Within PBEsol on rescaled r2SCAN geometries, a free-standing (111) slab, 0.71 nm thick, of cubic scandium trialuminide (Al3Sc) (space group Pm-3m, cubic) (slab of 3 atomic layers, ordered O adlayer (3.5 atoms/nm²) on the top surface, 300 K, transport along [1-21]) (remark: not checked against measurements) is found to have a conductivity relative to bulk at the same constant relaxation time of 0.339.